Computed values

[r2SCAN ΔSCF on r2SCAN+rVV10 geometries] pristine surface of amorphous InGaZnO4, surface Zn atom (bonded to 3 O, and to N of the adsorbate; 1.5 Å below the adsorbate-free surface's top heavy atom) beside intact adsorbed SiMe3(NMe2), adsorption density 0.86 nm⁻² (remark: its lab check passed, but had no case like this; one small patch, and a learned potential made the glass): ΔBE(Zn 2p3/2) vs. the substrate peak = 0.19 eV, Zn 2p3/2 BE shift from the substrate line (initial-state part only) = 0.19 eV, relaxation contribution to the Zn 2p3/2 chemical shift with respect to the substrate peak = 0.00 eV